* gaseous CdF⁺, singlet, cation of: cadmium monofluoride: ωB97X-D3(BJ) ZPE 0.039 eV, harmonic wavenumber (ω$_{e}$) 628 1/cm